First-principles data

When the interfacial Si diffusion step in C-substituted Si(110)/SiO2 model D with +1.5% strain (route Si²⁺–O–C, C at the Si³⁺ position, across #12, θ(Si–O–Si) = 134°) is calculated with PET-MAD (a learned potential), the formation energy with respect to the atom in crystalline silicon is 2.22 eV and the energy change ΔE of the diffusion jump is -0.992 eV. We ran PET-MAD (a learned potential) on Si hopping along Si⁰-Sn(for Si³⁺)-O at a rough Si(001)/SiO2 interface (entry 25: Si-Si 2.37 Å, Si-O-Si 141°) and found that its formation energy with respect to the atom in crystalline silicon is 3.51 eV and its energy change ΔE of the diffusion jump is -1.06 eV. We ran HSE06 on Si migration along O-Si⁴⁺-O at the Si(001)/SiO2 interface (model A, around site 18, Si-O-Si angles 144° and 154°) and found that its formation energy with respect to the atom in crystalline silicon is 2.92 eV, its energy change ΔE of the diffusion jump is 1.30 eV and its activation barrier Ea for the diffusion jump is 2.01 eV. We ran PET-MAD (a learned potential) on carbon migrating across the O–Si(IV)–O unit around site 126 (162° and 131° Si–O–Si bridges) in SiO2 glass with a single oxygen vacancy and an applied strain of -1.0% and found that its formation energy with respect to the atom in crystalline silicon is 3.50 eV and its energy change ΔE of the diffusion jump is -0.466 eV. We ran HSE06 on N hopping along Si⁴⁺-O-Si⁴⁺ in amorphous SiO2, model A (across 2: Si-O-Si 123°) and found that its formation energy with respect to the atom in crystalline silicon is 3.32 eV, its energy change ΔE of the diffusion jump is -0.0899 eV and its activation barrier Ea for the diffusion jump is 0.172 eV. When the O–Si⁴⁺–O migration pathway of sulfur around site 10 at the interface between Si(001) and SiO2 (model A, Si–O–Si angles of 134° and 118°) is calculated with PET-MAD (a learned potential), the formation energy with respect to the atom in crystalline silicon is 1.91 eV and the activation barrier Ea for the diffusion jump is 1.13 eV. We ran PET-MAD (a learned potential) on the P jump across Si(II)-O-Si(IV) bridge no. 14 (bond angle 143°) in model B of the SiO2/Si(001) interface and found that its formation energy with respect to the atom in crystalline silicon is 3.46 eV and its activation barrier Ea for the diffusion jump is 1.24 eV. When Ge migration along the O-Si⁴⁺-O path at the Si(110)/SiO2 interface (model D, around site 12, Si-O-Si angles 128° and 127°) is calculated with PET-MAD (a learned potential), the formation energy with respect to the atom in crystalline silicon is 3.89 eV and the energy change ΔE of the diffusion jump is 0.992 eV. We ran PET-MAD (a learned potential) on the Bi hop via O-Si⁴⁺-O (Si(001)/SiO2 interface, model B, around site 5, ∠Si-O-Si 125°/134°, strain ε = +0.4%) and found that its formation energy with respect to the atom in crystalline silicon is 4.34 eV and its activation barrier Ea for the diffusion jump is 1.15 eV. When O hopping along Ge(for Si⁴⁺)-BH(for O)-Si⁴⁺ in amorphous SiO2, model C (across 46: Si-O-Si 162°) is calculated with PET-MAD (a learned potential), the formation energy with respect to the atom in crystalline silicon is 0.724 eV and the energy change ΔE of the diffusion jump is -1.71 eV.